harmonic transition-state theory on RPBE//rev-vdW-DF2 predicts that the reaction Ru(Me-amd)2(CO)2* → Ru(CH3NC(CH3)NCH2)(Me-amd)(CO)2* + H* on Ru(0001) precovered with 23.9 B per nm² (1.59 nm² cell, Me-amd: N,N'-dimethylacetamidinate) (remark: the saddle has no imaginary mode on a rigid slab; the surface itself rearranges; the search may have missed a lower arrangement of the layer; may be too fast, as any rise to the separated fragments isn't counted) has a log10 of the reactive sticking coefficient at 300 °C of -14.0. harmonic transition-state theory on RPBE//rev-vdW-DF2 gives the dissociation step Al(CH₃)₃(ad) → Al(CH₃)₂(ad) + CH₃(ad) on Rh(211) precovered with 7.5 × 10¹⁴ CH₃/cm² (simulation cell of 1.07 nm² in the surface plane) (remark: the layer rearranges into a higher form than its reference, and a lower one may exist; may be too fast, as any rise to the separated fragments isn't counted) a decadic logarithm of the reactive sticking coefficient at 300 °C in the absence of blocking by the layer of -33.3. harmonic transition-state theory on RPBE//rev-vdW-DF2 gives the formation of NO* and N* from N₂O* on the Ir(111) slab with EtCp preadsorbed at a surface density of 1.9 nm⁻² (simulation cell of 1.61 nm² in the surface plane) a decadic logarithm of the reactive sticking coefficient at 300 °C in the absence of blocking by the layer of -10.9. harmonic transition-state theory on RPBE//rev-vdW-DF2 gives decomposition of SiH₂Cl₂* to SiH₂Cl* + Cl* on Ru/Si-terminated RuSi(110) in the CsCl structure type, preloaded with 12.3 O/nm² (simulation cell of 0.97 nm² in the surface plane) (remark: the layer has a lower arrangement that the search missed; the surface itself rearranges; the layer rearranges into a higher form than its reference, and a lower one may exist; the search may have missed a lower arrangement of the layer; may include a further rebuilding of the surface; only an estimate, as no saddle converged) a decadic logarithm of the reactive sticking coefficient at 300 °C in the absence of blocking by the layer of -30.1. harmonic transition-state theory on rev-vdW-DF2 gives the reaction Mo(CH2CHCH2)Cp(CO)2* → MoCp(CO)2* + CH2CHCH2* on Mo(321) precovered with 1.8 CH2CHCH2 per nm² (simulation cell of 1.67 nm² in the surface plane) (remark: this method missed its lab check on clean surfaces' barriers; the barrier may be far too high, as the path may not begin at the reactant's lowest pose; the layer rearranges into a higher form than its reference, and a lower one may exist; the search may have missed a lower arrangement of the layer; the saddle is mainly another motion than the bond's breaking; may be too fast, as any rise to the separated fragments isn't counted) a decadic logarithm of the reactive sticking coefficient at 300 °C in the absence of blocking by the layer of 0.0. harmonic transition-state theory on optB88-vdW//rev-vdW-DF2 gives the dissociation SiHCl₃* → SiHCl₂* + Cl* on the mixed Ni/Si-terminated NiSi(111) surface precovered with 1.9 dmap per nm² (1.54 nm² cell, dmap: 1-dimethylamino-2-propoxide) (remark: the same calculation in rev-vdW-DF2 missed its lab check on clean surfaces' barriers; the layer has a lower arrangement that the search missed; any barrier to entering the layer is left out; the saddle is mainly another motion than the bond's breaking) a decadic logarithm of the reactive sticking coefficient at 300 °C in the absence of blocking by the layer of -3.3. harmonic transition-state theory on rev-vdW-DF2 gives MoO₂Cl₂* → MoO₂Cl* + Cl* on Si-terminated Mo₃Si(110) with 8.9 Si/nm² preadsorbed (simulation cell of 1.35 nm² in the surface plane) (remark: this method missed its lab check on clean surfaces' barriers; no saddle, as the path falls straight to the products; may be too fast, as any rise to the separated fragments isn't counted) a log10 of the reactive sticking coefficient at 300 °C of 0.0. harmonic transition-state theory on optB88-vdW//rev-vdW-DF2 predicts that the elementary step AlI₃* → AlI₂* + I* on the Al/Sc-terminated Al₃Sc(111) surface precovered by 2.5 Me-amd nm⁻² (2.03 nm² cell, Me-amd: N,N'-dimethylacetamidinate) (remark: the same calculation in rev-vdW-DF2 missed its lab check on clean surfaces' barriers; may be too fast, as any rise to the separated fragments isn't counted) has a decadic logarithm of the reactive sticking coefficient at 300 °C in the absence of blocking by the layer of 0.0.